Calculated properties

Within r2SCAN+rVV10, ZrTe2Br2 (C2/m) is found to have a theoretical electronic band gap of 0.3 eV.

Within HSE06 hybrid DFT, SrCo(SeO4)2(10-14) (R-3) (O termination above O and O, from the bulk band edges) is found to have a conduction band minimum below the vacuum level of 3.8 eV.

NbCoRuPt (Pmmm) was studied in r2SCAN meta-GGA, where its theoretical electronic band gap equals 0.0 eV.

Within HSE06 hybrid DFT, B on Ga's site in β-Ga2O3 (C2/m) (site 4i at 0.09 0 0.29) is found to have a charge-state transition level (+2/+1) referenced to the VBM of 0.61 eV, a charge-state transition level (+2/+1) under the CBM of 3.60 eV, a charge-state transition level (+1/0) referenced to the VBM of 0.78 eV and a charge-state transition level (+1/0) under the CBM of 3.43 eV.

Within r2SCAN meta-GGA, Cu2HfIn(111) (Fm-3m) (a half layer of In termination above Cu) is found to have a change in distance of the outermost In atoms from the slab midplane on relaxation of -0.21 Å.

Ba2LaAg5S6(31-1) (C2/m) (S termination above Ag, from the bulk band edges) was studied in r2SCAN meta-GGA, where its E_vac − E_VBM equals 4.8 eV.

Within HSE06 hybrid DFT, Cs2NaYCl6(110) (Fm-3m) (a half layer of Cl termination above Cs2NaYCl2, from the bulk band edges) is found to have an E_vac − E_VBM of 8.3 eV.

Within r2SCAN meta-GGA, the (001) surface of La2MgGa7 (P-4m2) (ending in half a plane of La over Ga) is found to have a vacuum work function of 3.0 eV.